When an O atom (bonded to 1 In, 2 Ga and 1 Zn; to 1 In and 2 Ga without the defect; 3.94 Å from the defect) at an O vacancy (charge +2; the missing O was bonded to 3 In; nearest metals In at 2.3 Å, In at 2.5 Å, In at 2.7 Å, Ga at 3.3 Å and Ga at 3.9 Å) in amorphous In-Ga-Zn-O (In:Ga:Zn = 1:2:1) is calculated with HSE06 on r2SCAN geometries (remark: such values missed their lab check; a learned potential made the glass), the quadrupole coupling C_Q of ¹⁷O is -4.47 MHz.
We ran HSE06 on r2SCAN geometries on an O atom (bonded to 4 In; 4.00 Å from the defect) at interstitial H (charge -1; as H on metal; nearest metals In at 1.8 Å, In at 1.9 Å, Zn at 3.1 Å, In at 3.3 Å and Ga at 3.3 Å) in amorphous In-Ga-Zn-O (In:Ga:Zn = 4:1:1) (remark: such values missed their lab check; a learned potential made the glass; usually not the lowest form at this charge) and found that its quadrupole coupling C_Q of ¹⁷O is -2.07 MHz.
When an O atom (bonded to 2 In and 2 Zn; 3.65 Å from the defect) at interstitial H (charge +1; as a hydroxyl; nearest metals In at 2.7 Å, Zn at 2.8 Å, In at 2.8 Å, In at 3.1 Å and In at 3.1 Å) in amorphous InGaZnO4 quenched at 270 K/ps is calculated with DFT-r2SCAN (remark: such values missed their lab check; a learned potential made the glass; includes a lasting rearrangement of the glass; the sign means little, as η is near 1), the quadrupole coupling C_Q of ¹⁷O is 3.62 MHz and the field-gradient asymmetry η is 1.
When an O atom (bonded to 2 In and 2 Zn; 3.99 Å from the defect) at interstitial H (charge +1; as a hydroxyl; nearest metals In at 2.6 Å, In at 2.7 Å, In at 2.7 Å, Zn at 2.9 Å and Ga at 3.0 Å) in amorphous In-Ga-Zn-O (In:Ga:Zn = 3:1:2) is calculated with HSE06 on r2SCAN geometries (remark: such values missed their lab check; a learned potential made the glass; the structure isn't a minimum in HSE06), the quadrupole coupling C_Q of ¹⁷O is -2.32 MHz.